First-principles data

- amorphous HfO2 with 6.7 OH per nm², reaction Hf(NMe2)4 → HfC8H24N4(H)* (in which the surface's O-H bond parts, with what it took from the surface in brackets; Hf(NMe2)4 = tetrakis(dimethylamido)hafnium) at a full inhibitor layer of butyl(dimethylamino)dimethylsilane (bound by SiMe2(nBu)(NMe2) + H* → SiC6H15* + C2H7N; 2.5 per nm²), 1.19 nm² cell: r2SCAN+rVV10 (remark: not checked against measurements; a product has no bond to the surface, and might desorb; one patch of a glass that a learned potential made) energy of the adsorbed products relative to the separated reactants -0.07 eV
- Si(100)-(2×1), with one H on each dimer atom, carrying the product of MoOCl4 → MoOCl3* + Cl* (opening one of the surface's Si-Si bonds), reaction MoCl3(μ-O)* + H2 → MoHCl2(μ-O)* + HCl, 1.18 nm² cell: HSE06-D3(BJ)//r2SCAN+rVV10 (remark: not checked against measurements; the precursor's own reaction is doubtful) reaction energy from the separated reactants to the separated products 0.88 eV
- bare W(110) slab, reaction [C4H9S]* + MoO2Cl2 → Cl* + [C4H9S]MoO2Cl* at a full inhibitor layer of butanethiol (bound by BuSH → C4H9S* + ½ H2; 6.1 per nm²), 1.48 nm² cell: optB88-vdW//r2SCAN+rVV10 (remark: not checked against measurements) energy of the adsorbed products relative to the separated reactants -0.59 eV, reaction energy from the separated reactants to the separated products 2.46 eV
- α-cristobalite SiO$_{2}$(101) (Si-H coverage 4.9 nm⁻²), reaction Si-H* + Hf(MeCp)2Me(OMe) → Si-Hf(MeCp)2(OMe)* + CH4 (Hf(MeCp)2Me(OMe) = methoxo(methyl)bis(methylcyclopentadienyl)hafnium), 1.63 nm² cell: HSE06-D3(BJ)//r2SCAN+rVV10 (remark: not checked against measurements) energy of the adsorbed products relative to the separated reactants -1.26 eV, reaction energy from the separated reactants to the separated products -1.07 eV, energy cost of desorbing the volatile by-product 0.19 eV
- bare Mo(110), reaction [C4H9O3P]H* + MoF6 → [C4H9O3P]MoF5* + HF at a full inhibitor layer of butylphosphonic acid (bound by BuPO3H2 → PC4H10O3* + ½ H2; 5.9 per nm²), less one molecule per cell,, 1.54 nm² cell: optB88-vdW//r2SCAN+rVV10 (remark: not checked against measurements; the reference layer relaxed to a lower form) reaction energy from the separated reactants to the separated products -0.67 eV
- 4H-SiC(0001):H (one Si–H bond per topmost Si), reaction Mo(PhEt)2 → Mo(PhEt)* + PhEt (Mo(PhEt)2 = bis(ethylbenzene)molybdenum), 0.98 nm² cell: rev-vdW-DF2//r2SCAN+rVV10 (remark: not checked against measurements; a structure isn't fully relaxed; on the hexagonally stacked one of this polytype's two terraces; the gaseous product is hardly bound there) energy of the adsorbed products relative to the separated reactants 1.17 eV
- bare Cu(111) slab, reaction [C6H5N]H* + SiH2(NEt2)2 → [C6H5N]SiH2(NEt2)* + HNEt2 (SiH2(NEt2)2 = bis(diethylamino)silane) at a full inhibitor layer of aniline (bound by aniline → C6H6N* + ½ H2; 5.4 per nm²), less one molecule per cell,, 1.48 nm² cell: rev-vdW-DF2//r2SCAN+rVV10 (remark: not checked against measurements) energy of the adsorbed products relative to the separated reactants 1.79 eV, reaction energy from the separated reactants to the separated products 1.41 eV
- bare Ru(0001) slab, reaction [C6H6N]* + Al(iBu)3 → iBu* + [C6H6N]Al(iBu)2* (Al(iBu)3 = triisobutylaluminium) at a full inhibitor layer of aniline (bound by aniline → C6H6N* + ½ H2; 1.9 per nm²), 1.57 nm² cell: optB88-vdW//r2SCAN+rVV10 (remark: not checked against measurements) energy of the adsorbed products relative to the separated reactants -1.34 eV
- clean TiN(100) surface, reaction Ru(tmm)(CO)3 → Ru(tmm)(CO)2* + CO* (Ru(tmm)(CO)3 = tricarbonyl(trimethylenemethane)ruthenium) at a full inhibitor layer of 1,2-ethanedithiol (bound by ethanedithiol → C2H5S2* + ½ H2; 3.4 per nm²), 1.78 nm² cell: rev-vdW-DF2//r2SCAN+rVV10 (remark: not checked against measurements; the reference layer relaxed to a lower form) energy of the adsorbed products relative to the separated reactants 0.40 eV
- bare Co(0001) slab, reaction C4H7O* + H2 → butanal + H* at a full inhibitor layer of butanal (bound by butanal → C4H7O* + ½ H2; 6.1 per nm²), 1.47 nm² cell: r2SCAN+rVV10 (remark: this method missed its lab check on layers' densities and losses; the reference surface relaxed to a lower form; the surface rearranged as it relaxed) reaction energy from the separated reactants to the separated products 0.49 eV, reaction energy from the separated reactants to the separated products, with the surface annealed 0.29 eV
- Ru(0001) surface covered by disordered RuO$_{2}$ with 3.8 OH/nm² (Ru native-oxide model), reaction AlMe2(OiPr) → AlMe(OiPr)* + Me* (AlMe2(OiPr) = isopropoxodimethylaluminium), 1.57 nm² cell: optB88-vdW//r2SCAN+rVV10 (remark: not checked against measurements; a structure isn't fully relaxed; its electronic state is in doubt; one patch of a glass that a learned potential made; the reference surface relaxed to a lower form) energy of the adsorbed products relative to the separated reactants -3.34 eV
- bare Ge(100), with buckled dimers (p(2×2)), reaction Ge2H6 → GeH3* + GeH3*, 1.28 nm² cell: r2SCAN+rVV10 (remark: not checked against measurements) energy of the adsorbed products relative to the separated reactants -1.98 eV